With PET-MAD-S 1.6 (machine-learned potential), we obtain for L12 VRh<sub>3</sub> (+2.4% axial strain along [001] at fixed cross-section) a lowest Γ-point phonon frequency excluding acoustic modes (imaginary reported as negative) of 114.4 cm⁻¹.

With PBEsol, we obtain for AlB<sub>4</sub>N<sub>5</sub> (space group #82) a lowest Γ-point phonon frequency excluding acoustic modes (imaginary reported as negative) of 450.9 cm⁻¹, an average high-frequency dielectric constant of 4.737, a mean phonon thermal conductivity κ<sub>ph</sub> at a temperature of 300 K of 184.0 W/(m·K), a phonon thermal conductivity κ<sub>ph</sub> in the plane normal to c at 300 K of 184.3 W/(m·K), a c-axis κ<sub>lat</sub> at 300 K of 183.6 W/(m·K) and a Tr(κ<sub>L</sub>)/3 at 300 K with zero isotopic mass variance of 198.8 W/(m·K).

With MACE-MPA-0+D3(BJ) (machine-learned potential), we obtain for Li<sub>3</sub>TaSSe<sub>3</sub> (space group #160) a lowest Γ-point phonon frequency excluding acoustic modes (imaginary reported as negative) of 51.81 cm⁻¹.

Calculations on BeGaAlTe<sub>4</sub> (space group #82) (+1.6% biaxial (001) strain at constant perpendicular cell length) with HSE06 yield a lowest Γ-point phonon frequency excluding acoustic modes (imaginary reported as negative) of 72.71 cm⁻¹.

Calculations on CaLaNS (space group #160) with r2SCAN yield a lowest Γ-point phonon frequency excluding acoustic modes (imaginary reported as negative) of 114.8 cm⁻¹, a mean phonon thermal conductivity κ<sub>ph</sub> at a temperature of 300 K of 5.558 W/(m·K), a phonon thermal conductivity κ<sub>ph</sub> in the plane normal to c at 300 K of 5.748 W/(m·K), a c-axis κ<sub>lat</sub> at 300 K of 5.176 W/(m·K) and a Tr(κ<sub>L</sub>)/3 at 300 K with zero isotopic mass variance of 5.580 W/(m·K).

With r2SCAN, we obtain for Na<sub>3</sub>HgF<sub>6</sub> (space group #146) (at p = 12 GPa) a lowest Γ-point phonon frequency excluding acoustic modes (imaginary reported as negative) of 36.17 cm⁻¹.

With rev-vdW-DF2, we obtain for PtS<sub>2</sub>Cl<sub>2</sub> (space group #12) (uniaxial [010] strain of +2.4%) a lowest Γ-point phonon frequency excluding acoustic modes (imaginary reported as negative) of 99.80 cm⁻¹.

Calculations on LuScCu2O2Te2 (space group P4mm) (on the lattice of LuScCu2O2Se2) with r2SCAN yield a lowest Γ-point phonon frequency excluding acoustic modes (imaginary reported as negative) of 75.93 cm⁻¹.

Calculations on CuCdGaS<sub>3</sub> (space group #8) (+1.5% isotropic strain within the (001) plane) with PBEsol yield a lowest Γ-point phonon frequency excluding acoustic modes (imaginary reported as negative) of 58.75 cm⁻¹.

Calculations on Ti<sub>6</sub>PtIn (space group #200) with PBEsol yield a lowest Γ-point phonon frequency excluding acoustic modes (imaginary reported as negative) of 107.2 cm⁻¹, a λ of 0.550 and an average distance an electron travels between collisions at 300 K of 2.228 nm.

With SevenNet-0 (machine-learned potential), we obtain for WPt<sub>5</sub> (space group #189) a lowest Γ-point phonon frequency excluding acoustic modes (imaginary reported as negative) of 58.35 cm⁻¹.

Calculations on Cs<sub>2</sub>CdZrO<sub>4</sub> (space group #82) with LDA yield a lowest Γ-point phonon frequency excluding acoustic modes (imaginary reported as negative) of 59.62 cm⁻¹.

With HSE06, we obtain for A15 Nb<sub>3</sub>Au (+3% isotropic strain within the (111) plane) a lowest Γ-point phonon frequency excluding acoustic modes (imaginary reported as negative) of 70.92 cm⁻¹.

With PBEsol, we obtain for Sr<sub>2</sub>Ir<sub>2</sub>InSi (space group #99) a lowest Γ-point phonon frequency excluding acoustic modes (imaginary reported as negative) of 88.33 cm⁻¹, an ab-plane electron-phonon resistivity at 300 K of 40.06 μΩ·cm, a phonon-limited resistivity along the c axis at 300 K of 30.60 μΩ·cm, a λ of 0.285 and an average distance an electron travels between collisions at 300 K of 6.537 nm.

With HSE06+D3(BJ), we obtain for Y<sub>4</sub>Se<sub>3</sub>SCl<sub>4</sub> (space group #42) (applied [100]–[001] shear of +2.25%) a lowest Γ-point phonon frequency excluding acoustic modes (imaginary reported as negative) of 59.96 cm⁻¹.

With PBEsol, we obtain for Mg<sub>2</sub>InGa<sub>3</sub>O<sub>8</sub> (space group #166) a lowest Γ-point phonon frequency excluding acoustic modes (imaginary reported as negative) of 106.8 cm⁻¹, an average high-frequency dielectric constant of 3.849, a mean phonon thermal conductivity κ<sub>ph</sub> at a temperature of 300 K of 15.88 W/(m·K), a phonon thermal conductivity κ<sub>ph</sub> in the plane normal to c at 300 K of 14.36 W/(m·K), a c-axis κ<sub>lat</sub> at 300 K of 18.92 W/(m·K) and a Tr(κ<sub>L</sub>)/3 at 300 K with zero isotopic mass variance of 15.98 W/(m·K).

Calculations on Ra<sub>2</sub>LaFeO<sub>6</sub> (space group #225) with PBEsol (remark: not the ground state) yield a lowest Γ-point phonon frequency excluding acoustic modes (imaginary reported as negative) of 84.97 cm⁻¹.

With PBEsol, we obtain for Lu<sub>4</sub>Te<sub>3</sub>SeS<sub>3</sub> (space group #5) a lowest Γ-point phonon frequency excluding acoustic modes (imaginary reported as negative) of -31.80 cm⁻¹.

Calculations on Ga<sub>3</sub>BNSb<sub>3</sub> (space group #8) with PBEsol yield a lowest Γ-point phonon frequency excluding acoustic modes (imaginary reported as negative) of 35.62 cm⁻¹.

With SevenNet-0 (machine-learned potential), we obtain for Ba<sub>3</sub>MgO (space group #221) (-2% isotropic strain within the (001) plane) a lowest Γ-point phonon frequency excluding acoustic modes (imaginary reported as negative) of 49.10 cm⁻¹.

Calculations on TiIrBi (space group #216) with r2SCAN yield a lowest Γ-point phonon frequency excluding acoustic modes (imaginary reported as negative) of 164.0 cm⁻¹, a mean phonon thermal conductivity κ<sub>ph</sub> at a temperature of 300 K of 12.05 W/(m·K) and a Tr(κ<sub>L</sub>)/3 at 300 K with zero isotopic mass variance of 12.17 W/(m·K).

Calculations on L12 Pt<sub>3</sub>Ni (applied [110]–[001] shear of +6.75%) with MACE-MPA-0 (machine-learned potential) yield a lowest Γ-point phonon frequency excluding acoustic modes (imaginary reported as negative) of 101.1 cm⁻¹.

Calculations on VNi<sub>5</sub> (space group #189) with MACE-MPA-0 (machine-learned potential) yield a lowest Γ-point phonon frequency excluding acoustic modes (imaginary reported as negative) of 152.6 cm⁻¹.

With PBEsol, we obtain for Pd<sub>7</sub>Fe (space group #225) a lowest Γ-point phonon frequency excluding acoustic modes (imaginary reported as negative) of 72.20 cm⁻¹.

Calculations on Ag<sub>2</sub>In<sub>2</sub>STe<sub>3</sub> (space group #5) (at p = 1.5 GPa) with HSE06 yield a lowest Γ-point phonon frequency excluding acoustic modes (imaginary reported as negative) of 28.49 cm⁻¹.

Calculations on AuPt2Zn (space group I-4m2) (-3% biaxial strain in the (001) plane) with r2SCAN yield a lowest Γ-point phonon frequency excluding acoustic modes (imaginary reported as negative) of 79.05 cm⁻¹.

Calculations on MgHgZn<sub>2</sub>Te<sub>4</sub> (space group #115) with r2SCAN yield a lowest Γ-point phonon frequency excluding acoustic modes (imaginary reported as negative) of 26.65 cm⁻¹.

Calculations on K<sub>3</sub>H<sub>2</sub>F (space group #71) (at p = 1.5 GPa) with PBEsol yield a lowest Γ-point phonon frequency excluding acoustic modes (imaginary reported as negative) of 103.7 cm⁻¹, an average high-frequency dielectric constant of 2.577 and an isotropically averaged refractive index n(λ → ∞) of 1.605.

With PBEsol, we obtain for InGaO<sub>3</sub> II (-2.25% axial strain along [11-20] at fixed cross-section) a lowest Γ-point phonon frequency excluding acoustic modes (imaginary reported as negative) of 81.88 cm⁻¹, an average high-frequency dielectric constant of 4.507 and an isotropically averaged refractive index n(λ → ∞) of 2.123.

With HSE06+D3, we obtain for GaSeF (space group #160) (at p = 6 GPa) a lowest Γ-point phonon frequency excluding acoustic modes (imaginary reported as negative) of 122.5 cm⁻¹.

With HSE06+D3(BJ), we obtain for cinnabar (mercury(II) sulfide) a lowest Γ-point phonon frequency excluding acoustic modes (imaginary reported as negative) of 33.02 cm⁻¹.

Calculations on K<sub>2</sub>AgYI<sub>6</sub> (space group #146) with PET-MAD-S 1.6 (machine-learned potential) yield a lowest Γ-point phonon frequency excluding acoustic modes (imaginary reported as negative) of 21.56 cm⁻¹.